Computed values

Crystal	Space group	System	Functional	Nuclear quadrupole coupling constant (NQCC) of gallium-69 [MHz]	Electric field gradient asymmetry parameter	Voronoi spin population of the atom [electrons]	Site-projected net spin of p character (PAW sphere) [electrons]
wurtzite gallium nitride	#186	Rh_Ga, charge 0, spin 1, about C3v symmetry, nucleus: Ga with 4 N at 1.94 to 1.95 Å, 6.39 Å from the atom with the most spin, mean of 6 alike	HSE	3.10	0.44	0.001	0.001